Computed values

We ran HSE06 on Nb_Si in diamond cubic Si (in its lowest form at each charge) and found that its change in formation energy at a hydrostatic volume change of -1.5% (charge 0) is 94 meV, its change in formation energy at a hydrostatic volume change of +1.5% (charge 0) is -92 meV, its change in formation energy at -2% biaxial strain in the (001) plane in the most favourable orientation (charge 0) is 38 meV, its change in formation energy at +2% biaxial strain in the (001) plane in the most favourable orientation (charge 0) is -228 meV, its change in formation energy at -1% strain under uniaxial stress along [110] in the most favourable orientation (charge 0) is 9 meV and its change in formation energy at +1% strain under uniaxial stress along [110] in the most favourable orientation (charge 0) is -50 meV. We ran HSE06 on B on Si's site next to B on Si's site in 3C-SiC [F-43m] (in its lowest form at each charge) (remark: not checked against measurements) and found that its change in formation energy at a hydrostatic volume change of -1.5% (charge 0) is -220 meV, its change in formation energy at a hydrostatic volume change of +1.5% (charge 0) is 207 meV, its change in formation energy at +2% biaxial strain in the (001) plane in the most favourable orientation (charge 0) is 282 meV, its change in formation energy at -1% strain under uniaxial stress along [110] in the most favourable orientation (charge 0) is -142 meV and its change in formation energy at +1% strain under uniaxial stress along [110] in the most favourable orientation (charge 0) is 19 meV. We ran HSE06 on Gaᵢ in wurtzite GaN (in its lowest form at each charge) (remark: not checked against measurements) and found that its change in formation energy at a hydrostatic volume change of -1.5% (charge +1, Fermi level at the valence band top) is 369 meV, its change in formation energy at a hydrostatic volume change of +1.5% (charge +1, Fermi level at the valence band top) is -358 meV, its change in formation energy at -2% biaxial strain in the (001) plane (charge +1, Fermi level at the valence band top) is 340 meV, its change in formation energy at +2% biaxial strain in the (001) plane (charge +1, Fermi level at the valence band top) is -260 meV, its change in formation energy at -1% strain under uniaxial stress along [100] in the most favourable orientation (charge +1, Fermi level at the valence band top) is 74 meV and its change in formation energy at +1% strain under uniaxial stress along [100] in the most favourable orientation (charge +1, Fermi level at the valence band top) is -77 meV.